DFT results

We ran r2SCAN+rVV10 on a substrate-free cubic CeO$_2$ film (Fm-3m fluorite phase, (111) orientation, 6 cation layers) ((1×2) surface supercell, unpassivated, 2 La_Ce + 1 V_O per 102 Å², dopants in the top cation layer) (remark: not checked against measurements) and found that its dopant-induced mean bond-vector change of cation layer 1 (layers counted from the face near the dopants) is 0.30 angstrom, its dopant-induced mean bond-vector change of cation layer 2 (layers counted from the face near the dopants) is 0.13 angstrom, its dopant-induced mean bond-vector change of cation layer 3 (layers counted from the face near the dopants) is 0.02 angstrom, its dopant-induced mean bond-vector change of cation layer 4 (layers counted from the face near the dopants) is 0.01 angstrom, its dopant-induced mean bond-vector change of cation layer 5 (layers counted from the face near the dopants) is 0.00 angstrom and its dopant-induced mean bond-vector change of cation layer 6 (layers counted from the face near the dopants) is 0.00 angstrom.
We ran r2SCAN+rVV10 on a freestanding anatase (I41/amd) TiO$_2$ (101) slab with 6 cation layers (unpassivated slab, 2×1 in-plane supercell, 1 Zr in place of Ti per 39 Å², dopants in the second cation plane) (remark: not checked against measurements) and found that its dopant-induced mean bond-vector change of cation layer 1 (layers counted from the face near the dopants) is 0.02 angstrom, its dopant-induced mean bond-vector change of cation layer 2 (layers counted from the face near the dopants) is 0.09 angstrom, its dopant-induced mean bond-vector change of cation layer 3 (layers counted from the face near the dopants) is 0.04 angstrom, its dopant-induced mean bond-vector change of cation layer 4 (layers counted from the face near the dopants) is 0.02 angstrom, its dopant-induced mean bond-vector change of cation layer 5 (layers counted from the face near the dopants) is 0.01 angstrom and its dopant-induced mean bond-vector change of cation layer 6 (layers counted from the face near the dopants) is 0.00 angstrom.
We ran r2SCAN+rVV10 on a free-standing wurtzite (P6_3mc) AlN(0001) slab with 7 cation layers (2×2 slab, 3 OH⁻ on the positive face and 3 H⁺ on the negative face, 1 Sc on the Al sublattice per 33 Å² cell, in the outermost cation layer next to the H⁺-covered face) (remark: not checked against measurements) and found that its mean doping-induced bond-vector change in cation layer 1 from the positive polar face is 0.00 angstrom, its mean doping-induced bond-vector change in cation layer 2 from the positive polar face is 0.00 angstrom, its mean doping-induced bond-vector change in cation layer 3 from the positive polar face is 0.00 angstrom, its mean doping-induced bond-vector change in cation layer 4 from the positive polar face is 0.00 angstrom, its mean doping-induced bond-vector change in cation layer 5 from the positive polar face is 0.02 angstrom and its mean doping-induced bond-vector change in cation layer 6 from the positive polar face is 0.04 angstrom.
When a free-standing (010) slab of polar orthorhombic (Pca21) Hf$_{0.5}$Zr$_{0.5}$O$_2$ with 6 cation layers (polar axis c, Hf and Zr in alternate planes, 2×1 cell, bare, doped with 1 La for Hf and 1 interstitial H per 53 Å² cell, dopants in the outermost cation layer) is calculated with r2SCAN+rVV10 (remark: not checked against measurements), the dopant-induced mean bond-vector change of cation layer 1 (layers counted from the face near the dopants) is 0.30 angstrom, the dopant-induced mean bond-vector change of cation layer 2 (layers counted from the face near the dopants) is 0.21 angstrom, the dopant-induced mean bond-vector change of cation layer 3 (layers counted from the face near the dopants) is 0.07 angstrom, the dopant-induced mean bond-vector change of cation layer 4 (layers counted from the face near the dopants) is 0.02 angstrom, the dopant-induced mean bond-vector change of cation layer 5 (layers counted from the face near the dopants) is 0.01 angstrom and the dopant-induced mean bond-vector change of cation layer 6 (layers counted from the face near the dopants) is 0.00 angstrom.
When a free-standing (-111) slab of monoclinic (P21/c) Hf$_{0.5}$Zr$_{0.5}$O$_2$ with 6 cation layers (Hf and Zr on alternating cation planes, unpassivated surfaces, 1 Sr_Hf and 1 V_O per 44 Å² supercell, dopants in the next-to-outermost cation layer) is calculated with r2SCAN+rVV10 (remark: not checked against measurements; includes a move of the O vacancy to the surface), the dopant-induced mean bond-vector change of cation layer 1 (layers counted from the face near the dopants) is 0.81 angstrom, the dopant-induced mean bond-vector change of cation layer 2 (layers counted from the face near the dopants) is 0.44 angstrom, the dopant-induced mean bond-vector change of cation layer 3 (layers counted from the face near the dopants) is 0.09 angstrom, the dopant-induced mean bond-vector change of cation layer 4 (layers counted from the face near the dopants) is 0.03 angstrom, the dopant-induced mean bond-vector change of cation layer 5 (layers counted from the face near the dopants) is 0.01 angstrom and the dopant-induced mean bond-vector change of cation layer 6 (layers counted from the face near the dopants) is 0.01 angstrom.
We ran r2SCAN+rVV10 on a free-standing (100) slab of polar orthorhombic (Pca21) ZrO$_2$ with 6 cation layers (polarization axis c, 1×2 in-plane supercell, no surface passivation, 2 Zr replaced by In plus 1 O vacancy per 51 Å², substitution in the cation layer nearest the surface) (remark: not checked against measurements; the doped film is only metastable) and found that its dopant-induced mean bond-vector change of cation layer 1 (layers counted from the face near the dopants) is 0.51 angstrom, its dopant-induced mean bond-vector change of cation layer 2 (layers counted from the face near the dopants) is 0.15 angstrom, its dopant-induced mean bond-vector change of cation layer 3 (layers counted from the face near the dopants) is 0.04 angstrom, its dopant-induced mean bond-vector change of cation layer 4 (layers counted from the face near the dopants) is 0.01 angstrom, its dopant-induced mean bond-vector change of cation layer 5 (layers counted from the face near the dopants) is 0.01 angstrom and its dopant-induced mean bond-vector change of cation layer 6 (layers counted from the face near the dopants) is 0.01 angstrom.